With r²SCAN, we obtain for an O atom (bonded to 2 Ga and 1 Zn; 2.85 Å from the defect) at an O vacancy holding two H (charge +2; as one H on metal and a hydroxyl; the missing O was bonded to 3 Ga; nearest metals Ga at 1.6 Å, Ga at 2.6 Å, Ga at 3.0 Å, Ga at 3.3 Å and Ga at 3.3 Å) in amorphous Ga-Zn oxide (Ga:Zn = 5:1) (remark: such values missed their lab check; a learned potential made the glass) a ¹⁷O quadrupole coupling constant (C_Q) of -5.71 MHz and a ηQ of 0.28.